Calculated properties

[r2SCAN+rVV10] SiOCH, modeled as methylated amorphous SiO2 with 2.8 Si-CH3 and 1.4 OH per nm², inhibitor layer of 1,3-dimethylimidazol-2-ylidene (bound by IMe + H* → C5H9N2*), lateral cell area: 1.45 nm² (remark: this method missed its lab check on layers' densities and losses; one more molecule would fit; one patch of a glass that a learned potential made; the slab may have a lower form; this layer may not form): saturation density of molecules, until sites are exhausted or further molecules bind over 0.7 eV more weakly than the first = 0.7 molecules per nm²